We ran r2SCAN+U on Mg5Ni3O8 (R-3m) and found that its m$_{h}$* (ab plane) is 2.4 m_e.